Calculated properties

| Formula | Space group | Theory | D(EF) [per eV per atom] |
|---|---|---|---|
| TiSnSb | #70 | r²SCAN | 0.52 |